Calculated properties

Within r2SCAN, PtIn2 (C2/m) is found to have an occupation n_5d per Pt atom of 9.0, an EF-referenced center of mass of the occupied Pt 5d partial DOS of -3.51 eV, an occupation n_5s per In atom of 1.1, an EF-referenced center of mass of the occupied In 5s partial DOS of -5.61 eV, an occupation n_5p per In atom of 1.9 and an EF-referenced center of mass of the occupied In 5p partial DOS of -3.79 eV.

Within r2SCAN+rVV10, MgIn2Bi (P4/mmm) is found to have an occupation n_5s per In atom of 1.4, an EF-referenced center of mass of the occupied In 5s partial DOS of -4.83 eV, an occupation n_5p per In atom of 2.0, an occupation n_6s per Bi atom of 1.8, an EF-referenced center of mass of the occupied Bi 6s partial DOS of -10.88 eV and an occupation n_6p per Bi atom of 3.6.